Crystal & Case & Method & Remark & Result \\
\hline
antipolar Pbca Hf$_{0.5}$Zr$_{0.5}$O$_2$ (010) slab in vacuum (5 cation layers) & bare slab with cations ordered in alternating Hf and Zr planes, Miller indices for a 10.0 × 5.2 × 5.1 Å cell & r2SCAN+rVV10 & not checked against measurements & avg. bond length (cation layer no. 1 from the higher-vacuum-level surface) 2.051 Å; avg. bond length (cation layer no. 2 from the higher-vacuum-level surface) 2.132 Å; avg. bond length (cation layer no. 3 from the higher-vacuum-level surface) 2.140 Å; avg. bond length (cation layer no. 4 from the higher-vacuum-level surface) 2.131 Å; avg. bond length (cation layer no. 5 from the higher-vacuum-level surface) 2.062 Å \\
substrate-free HfO$_2$ film with a thickness of 8 cation layers, cut parallel to the (110) plane of the polar Pca21 crystal & c as the polar axis, uptake of 1 HF per surface in a 36 Å² cell & r2SCAN+rVV10 & not checked against measurements & ⟨d$_{bond}$⟩ in cation layer 1 from the surface (both faces averaged) 2.078 Å; ⟨d$_{bond}$⟩ in cation layer 2 from the surface (both faces averaged) 2.124 Å; ⟨d$_{bond}$⟩ in cation layer 3 from the surface (both faces averaged) 2.125 Å; ⟨d$_{bond}$⟩ in cation layer 4 from the surface (both faces averaged) 2.130 Å \\
substrate-free ZrO$_2$ film with a thickness of 10 cation layers, cut parallel to the (011) plane of the polar Pca21 crystal & without surface passivation, polar axis along [001], surfaces designated by the film's polarization as cut & r2SCAN+rVV10 & not checked against measurements; the film left that phase as it relaxed, and what it became depends on the search & bond length averaged over cation layer 1 counting inward from the face toward which the polarization points 2.117 Å; bond length averaged over cation layer 2 counting inward from the face toward which the polarization points 2.145 Å; bond length averaged over cation layer 3 counting inward from the face toward which the polarization points 2.124 Å; bond length averaged over cation layer 4 counting inward from the face toward which the polarization points 2.134 Å; bond length averaged over cation layer 5 counting inward from the face toward which the polarization points 2.129 Å; bond length averaged over cation layer 6 counting inward from the face toward which the polarization points 2.129 Å \\